yttrium iron germanide (YFe4Ge6) (I-42m, No. 121) was studied in r2SCAN, where its resistivity times mean free path along worst axis equals 386 ×10⁻¹⁶ Ω m². Within r2SCAN+rVV10, Tl2(C2H2O4)(C2O4) (P21/c, No. 14) is found to have an electron effective mass of 3.10 electron masses. Within r2SCAN, Zr3MnPd12 (P4/mmm) (remark: metallic, and in good metals electrons carry most of the heat) is found to have a bulk over shear modulus of 2.16, a longitudinal sound speed of 5.20 km/s, a transverse sound speed of 2.78 km/s, a mean sound speed of 3.11 km/s, a Debye temperature of 369 K and a minimum lattice thermal conductivity of 0.95 W/(m K). Within r2SCAN+U, barium chromium tantalum oxide (Ba4CrTa3O12) (Im-3m, No. 229) is found to have a permittivity at 633 nm (ε1) of 2.2 and a permittivity at 633 nm (ε2) of 0.32. rubidium yttrium tin sulfide (Rb3Y3SnS8) (R-3m, No. 166) was studied in r2SCAN+rVV10, where its distance to the next valence band equals 0.00 eV. Sc4Pd2Ag intermetallic (R-3m, No. 166) was studied in r2SCAN, where its wavelength (dip in reflectance) equals 460 nm and its reflectance (dip in reflectance) equals 29 %. Ba5CaGa4 intermetallic (C2/m, No. 12) was studied in r2SCAN, where its log moment slope with log volume equals 0.97 and its hydrostatic bulk modulus equals 15.2 GPa. cesium silver uranium sulfide (Cs2Ag2US4) (C2/m, No. 12) was studied in r2SCAN+rVV10 shifted to the HSE06 gap, where its refractive index at 589 nm (nearly perpendicular to the ab plane) equals 2.24, its refractive index at 589 nm (at 8° from a) equals 2.45 and its refractive index at 589 nm (along b) equals 2.47. Within r2SCAN+rVV10 shifted to the HSE06 gap, thallium praseodymium neodymium selenide (Tl3PrNd2Se6) (C2/m, No. 12) is found to have a refractive index at 589 nm (along b) of 3.00, a refractive index at 589 nm (along a) of 3.00 and a refractive index at 589 nm (perpendicular to the ab plane) of 3.04. Within r2SCAN, scandium nickel arsenide (ScNiAs) (F-43m, No. 216) is found to have a bulk modulus of 127 GPa. lithium silver copper oxide (LiAgCu2O2) (Ibam, No. 72) was studied in HSE06, where its computed least direct gap equals 2.22 eV and its computed band gap with spin-orbit coupling equals 2.14 eV. Within r2SCAN, VGaAl2 intermetallic (I-4m2, No. 119) is found to have a quadrupole coupling size (Ga) of 4.97 MHz and a highest NQR line (Ga) of 2.48 MHz. AgAu5 intermetallic (P-62m, No. 189) was studied in r2SCAN, where its bulk modulus equals 143 GPa. C7H8Cl3N (P21/c, No. 14) was studied in r2SCAN+rVV10, where its field gradient Vzz (N) equals 2.24 ×10²¹ V/m², its field gradient's asymmetry (N) equals 0.13, its quadrupole coupling size (N) equals 1.11 MHz and its highest NQR line (N) equals 0.865 MHz. Within r2SCAN, zirconium selenide (Zr2Se3) (C2/c, No. 15) is found to have an electrons per atom (filled shells, Zr 4d) of 3.0, an electrons per atom (filled shells, Se 4p) of 4.5 and a band centre from the Fermi level (filled shells, Se 4p) of -4.20 eV. Within r2SCAN, Sc2CoAgGa4 intermetallic (Amm2, No. 38) is found to have a plasma frequency of 2.81 eV, a rms Fermi velocity of 3.45 ×10⁵ m/s, a resistivity times mean free path of 23.5 ×10⁻¹⁶ Ω m², a lowest plasma frequency of 2.35 eV, a highest plasma frequency of 3.23 eV and a resistivity times mean free path along best axis of 19.8 ×10⁻¹⁶ Ω m². MgMn4S6 (P-1) was studied in r2SCAN, where its mean Bader basin volume (Mg) equals 5.3 Å³, its mean Bader basin volume (Mn) equals 10.8 Å³ and its mean Bader basin volume (S) equals 24.8 Å³. strontium lanthanum vanadium oxide (SrLa3VO8) (Cmcm, No. 63) was studied in HSE06, where its computed least direct gap equals 4.06 eV and its computed band gap with spin-orbit coupling equals 4.05 eV. Within r2SCAN, BaCa4Mg intermetallic (P4/mmm, No. 123) is found to have a formation energy of 0.00 eV per atom. lanthanum manganese platinum silicide (La2MnPt3Si4) (P-4m2, No. 115) was studied in r2SCAN, where its resistivity times mean free path along worst axis equals 49.4 ×10⁻¹⁶ Ω m². Within r2SCAN, FePt intermetallic (Pmma, No. 51) is found to have a mean Bader basin volume (Fe) of 10.0 Å³ and a mean Bader basin volume (Pt) of 18.0 Å³. ScMgNiPt intermetallic (F-43m, No. 216) was studied in r2SCAN, where its elastic constant (C11) equals 142 GPa, its elastic constant (C12) equals 116 GPa and its elastic constant (C44) equals 62.8 GPa. Ba3SiN3H (Cmce, No. 64) was studied in r2SCAN, where its distance to the next valence band equals 0.00 eV. Sr2(NO3)(OH)3 (P-62m, No. 189) was studied in HSE06, where its computed band gap equals 4.74 eV. Within r2SCAN+rVV10, NaPr4N2I7 (Pna21, No. 33) is found to have a mean Bader basin volume (Na) of 9.9 Å³, a mean Bader basin volume (Pr) of 21.4 Å³, a mean Bader basin volume (N) of 16.4 Å³ and a mean Bader basin volume (I) of 47.6 Å³. Within HSE06, barium gallium selenide (BaGa2Se4) (I422, No. 97) is found to have a computed band gap of 2.84 eV. Within r2SCAN, La2ZnScS5 (Cmc21) is found to have a quadrupole coupling size (Sc) of 2.20 MHz and a highest NQR line (Sc) of 0.451 MHz. Within r2SCAN+rVV10, cesium magnesium bismuth antimonide (Cs2Mg2BiSb) (P4mm, No. 99) is found to have an electrons per atom (filled shells, Cs 5p) of 6.0, a band centre from the valence band top (filled shells, Cs 5p) of -9.64 eV, an electrons per atom (filled shells, Bi 6s) of 1.8, a band centre from the valence band top (filled shells, Bi 6s) of -10.02 eV, an electrons per atom (filled shells, Bi 6p) of 4.8 and a band centre from the valence band top (filled shells, Bi 6p) of -1.37 eV. CuMnI4 (I-4) was studied in r2SCAN+U+rVV10, where its formation energy equals -0.43 eV per atom. MnAgAu intermetallic (I4mm, No. 107) was studied in r2SCAN, where its magnetisation equals 0.98 T and its spin polarisation at Fermi level equals -19 %. Within r2SCAN, Gd3BiO4Cl4 (Amm2) is found to have a hole mass (along c) of 1.2 m_e, a hole mass (along a) of 1.2 m_e and a hole mass (along b) of 3.9 m_e. Dy6Ni2Sn intermetallic (Immm, No. 71) was studied in r2SCAN, where its resistivity times mean free path along worst axis equals 38.9 ×10⁻¹⁶ Ω m².